Simulation summary

Te_Br in PdSe6Br2 in P-1 (substituted fraction x = 1/6) was studied in r²SCAN+D3(BJ), where its substitution energy equals 1.17 eV.

Within HSE06, the (001) face of MnPd10 in C2/m (11.8 Å thin film) is found to have a density of states within about 0.2 eV of the Fermi energy of 0.468 states/eV per atom, a spin polarization near the Fermi level of -59.00 % and a largest single-site spin moment (m_max) of 4.395 μ_B.

The (100) face of ScMnRuSi2 in I-4m2 (7.7 Å thin film) was studied in PBEsol, where its net spin moment equals 0.53 μ_B/atom.

The (11-20) face of KICl2 in P63/mmc (12.5 Å thin film) was studied in r²SCAN, where its surface energy equals 0.10 J m⁻².

The (100) face of Ni3Cu in Imm2 (4.9 Å thin film) was studied in PBEsol, where its workfunction equals 4.59 eV.

Ti_Y (site 2 of 2) in CaY2ZrP4 in P2/m (substituted fraction x = 1/8) was studied in PBEsol, where its density of states within about 0.4 eV of the Fermi energy equals 0.184 states/eV per atom.

Within TASK, a freestanding sheet of SnTeS4 in Pmn21 (2L) is found to have a computed band-gap energy of 1.31 eV.

Pb substituting for Ge in GeSb4S7 in P21/m (1 in 4) was studied in LDA, where its computed max. energy gap near E_F equals 0.717 eV and its computed energy separation between the highest filled and lowest empty states equals 0.717 eV.

Within HSE06, the (110) surface of half-Heusler LiZnAs in F-43m (12.5 Å film) is found to have an E_vac − E_CBM of 2.80 eV.

Zr2Se3 in R-3 was studied in PBEsol, where its density of states within about 0.4 eV of the Fermi energy equals 0.449 states/eV per atom.

Within HSE06, a neutral O vacancy (next to 2 Bi) in Ba4FeBi3O12 in Im-3m (40-atom cell, from the pure elements) (remark: doubtful: it includes the strain energy of another functional's geometry) is found to have an E_form of 1.68 eV.

RuCo2Cu in R3m was studied in SevenNet-l3i5 (machine-learned potential), where its B_0 equals 194 GPa.

Within HSE06, α-UB2C is found to have a density of states within about 0.4 eV of the Fermi energy of 0.618 states/eV per atom.

Within PBEsol, Cl_F in alpha-AlF3 (substituted fraction x = 1/24) is found to have a substitution energy of 3.79 eV.

Neutral v_Rh (8-fold site) in Y3ZrRh4 in P4/mmm (supercell of 32 atoms) was studied in r²SCAN, where its average outward displacement of the defect's nearest neighbors equals -0.005 Å and its maximum host-atom displacement equals 0.077 Å.

stannite-type Zn2CuGaSe4 was studied in LDA, where its computed band-gap energy equals 0.43 eV.

Within PBEsol, the (100) surface of TlSbF6 in C2/m (3.8 Å film) is found to have an ionisation energy of 8.84 eV.

Within HSE06, the (010) surface of Ga2AlB2As5 in Cm (3.7 Å film) is found to have an average distance from each atom to its closest neighbor of 2.156 Å, a slab thickness between the outermost nuclei of 3.070 Å and a shortest interatomic contact of 1.980 Å.

Within r²SCAN, C15 CeNi2 is found to have a density of states within about 0.4 eV of the Fermi energy of 2.027 states/eV per atom.

Within HSE06, the (110) face of TiVRuSn in F-43m (4.4 Å thin film) (remark: doubtful: it includes the strain energy of another functional's geometry) is found to have a surface energy of 2.01 J m⁻².

Within PBEsol, Nb3CoC4 in Pm-3m is found to have a density of states within about 0.4 eV of the Fermi energy of 0.491 states/eV per atom, a spin polarization near the Fermi level of -6.00 %, a polycrystalline shear modulus in the Voigt-Reuss-Hill approximation of 179.7 GPa, a Young's modulus E in the Hill approximation of 451.6 GPa, a highest zone-center phonon frequency of the computed cell of 637.7 cm-1 and a largest single-site spin moment (m_max) of 0.273 μ_B.

Within SevenNet-l3i5 (machine-learned potential), neutral Li_i in Zr2VS4Te2 in Cm (relative to the pure elements, supercell of 27 atoms) (remark: doubtful: it includes the strain energy of another functional's geometry) is found to have an E_form of -2.15 eV.

Ca2CuSb in I4/mmm was studied in SevenNet-l3i5+D3(BJ) (machine-learned potential), where its polycrystalline shear modulus in the Voigt-Reuss-Hill approximation equals 16.67 GPa, its Young's modulus E in the Hill approximation equals 45.06 GPa, its Hill-averaged Poisson ratio equals 0.351, its speed of sound (longitudinal, polycrystalline) equals 4.019 km/s, its speed of sound (shear waves, polycrystal) equals 1.923 km/s and its Θ_D (elastic) equals 221.9 K.

A freestanding sheet of GaTeSiAs in P3m1 (3L) was studied in HSE06+D3 (remark: doubtful), where its ionisation energy equals 5.72 eV.